Simulation summary

* monoclinic ZnHgV₂O₇ in C2, C2 configuration, 33% heteroatomic pairs: hybrid DFT (HSE06) (remark: doubtful: it includes the strain energy of another functional's geometry) energy measured from that of the C2 ordering with an unlike-pair fraction of 100% 23.57 meV atom⁻¹
* monoclinic In₂AlGaS₄ in C2, C2 configuration, 33% heteroatomic pairs: PET-OMAD-S (machine-learned potential) energy measured from that of the C2 ordering with an unlike-pair fraction of 100% -0.802 meV atom⁻¹
* monoclinic K₂AlGaSe₄ in C2, C2 configuration, 33% heteroatomic pairs: AM05 (remark: doubtful: it includes the strain energy of another functional's geometry) energy measured from that of the C2 ordering with an unlike-pair fraction of 100% -0.688 meV atom⁻¹
* monoclinic Sn₂SSeTe₂ in C2, C2 configuration, 50% heteroatomic pairs: DFT (LDA) (remark: doubtful: it includes the strain energy of another functional's geometry) energy measured from that of the C2 ordering with an unlike-pair fraction of 100% -5.953 meV atom⁻¹